Calculated properties

formula & space group & theory & remark & result \\
\hline
Zr$_3$Ni$_2$ & #71 & r²SCAN & - & mean Bader basin volume (Zr) 17.2 Å³; mean Bader basin volume (Ni) 19.6 Å³ \\
La$_2$NiRh$_3$ & #166 & r²SCAN & metallic, and in good metals electrons carry most of the heat & electronic thermal conductivity by Wiedemann Franz at 300 K 23 W/(m K); bulk over shear modulus 3.44; longitudinal sound speed 4.38 km/s; transverse sound speed 2.00 km/s; mean sound speed 2.26 km/s; Debye temperature 256 K; minimum lattice thermal conductivity 0.68 W/(m K) \\